orthorhombic TlMnCl4 (thallium manganese chloride) (Cccm) | r²SCAN+U+rVV10 | formation energy from the elements: -1.15 eV/atom
orthorhombic EuPdIn2 intermetallic (Cmcm) | r²SCAN | formation energy from the elements: -0.72 eV/atom
monoclinic CmMo2O7F (P2/c) | r²SCAN | formation energy from the elements: -2.62 eV/atom
monoclinic Li4GdTcO6 (lithium gadolinium technetium oxide) (C2) | r²SCAN | formation energy from the elements: -2.30 eV/atom
triclinic C29H33BNO2P (P1) | r²SCAN+rVV10 | formation energy from the elements: -0.08 eV/atom
monoclinic SrMn6O12 (strontium manganese oxide) (C2/m) | r²SCAN+U | formation energy from the elements: -2.10 eV/atom
monoclinic YCl4 (yttrium chloride) (C2/m) | r²SCAN+rVV10 | formation energy from the elements: -2.15 eV/atom
monoclinic Sr2MgMoO6 (strontium magnesium molybdenum oxide) (C2/m) | r²SCAN | formation energy from the elements: -2.90 eV/atom
tetragonal NiCoFeF6 (nickel cobalt iron fluoride) (P42nm) | r²SCAN+U | formation energy from the elements: -2.40 eV/atom
orthorhombic Zr3InN (zirconium indium nitride) (Pmmm) | r²SCAN | formation energy from the elements: -0.98 eV/atom
trigonal Sc4Hf3Zr2 intermetallic (P3m1) | r²SCAN | formation energy from the elements: 0.04 eV/atom
CaMgSnF6 (P312) | r²SCAN | formation energy from the elements: -3.38 eV/atom